Calculated properties

crystal; symmetry; case; theory; result
zirconium trisulfide; P21/m, no. 11; (1 0 2) surface, outermost layer S, subsurface S, Zr, S, S, S and S; r2SCAN+rVV10; outer atoms move out from slab middle (S) -0.20 Å
cesium nonachlorodithallate(III); R-3c, no. 167; (01-12) surface, outermost layer half a plane of Cl, subsurface Cs; r2SCAN+rVV10; outer atoms move out from slab middle (Cl) 0.00 Å
BaAg2MgV2O8; P-3, no. 147; (10-10) surface, outermost layer AgO (out of AgVO2), subsurface VO (out of AgVO2) and O; r²SCAN; "outer atoms move out from slab middle (Ag) -0.28 Å; outer atoms move out from slab middle (O) -0.03 Å"
SrRu2O6; P63/mcm, no. 193; (0001) surface, outermost layer half a plane of Sr, subsurface 3 O; r²SCAN; outer atoms move out from slab middle (Sr) -0.51 Å
ThReB4; Cmmm, no. 65; (1 1 0) surface, outermost layer 2 B, subsurface Th; r²SCAN; outer atoms move out from slab middle (B) -0.13 Å
rhenium dioxide trifluoride; P21/c, no. 14; (0 0 1) surface, outermost layer O, subsurface O and F; r2SCAN+rVV10; outer atoms move out from slab middle (O) 0.00 Å
iodine oxide trifluoride; P212121, no. 19; (0 1 0) surface, outermost layer F, subsurface F, I and O; r2SCAN+rVV10; outer atoms move out from slab middle (F) -0.01 Å
NdNiAl4; Cmcm, no. 63; (1 1 2) surface, outermost layer Al, subsurface Ni; r²SCAN; outer atoms move out from slab middle (Al) -0.07 Å